| Crystal | Symmetry | Case | Theory | Surface energy per unit area [J m⁻²] |
|---|---|---|---|---|
| La2PdAu | P21/m | (001) surface | r2SCAN | 0.8 |
| La5Sb3Br | P63/mcm | (0001) surface | r2SCAN+rVV10 | 0.9 |